According to B2GP-PLYP-D3(BJ)//ωB97X-D3(BJ), the electron-attachment-induced cleavage of vapor-phase TiCl4(OH2) into neutral TiCl3(OH2) and the atomic chlorine anion (remark: not checked against measurements) has a thermodynamic threshold (T = 0 K) of -0.10 eV. According to ωB97M-V//ωB97X-D3(BJ), the gas-phase dissociative electron attachment e⁻ + Cu(acac)(CNMe) → Cu(CNMe) + acac⁻ (CNMe: methyl isocyanide, acac: acetylacetonato) (remark: not checked against measurements) has a thermodynamic threshold (T = 0 K) of 1.70 eV. At the r²SCAN-D4//ωB97X-D3(BJ) level, the gas-phase electron-impact dissociative ionization e + NbFCl → NbF⁺ + Cl + 2e (remark: not checked against measurements) shows a thermodynamic threshold (T = 0 K) of 12.50 eV. According to B2GP-PLYP-D3(BJ)//ωB97X-D3(BJ), the gas-phase ion-pair formation e⁻ + SiMe2(NiPr2) → SiMe(NiPr2)⁺ + CH3⁻ + e⁻ (remark: not checked against measurements) has a thermodynamic threshold (T = 0 K) of 9.16 eV.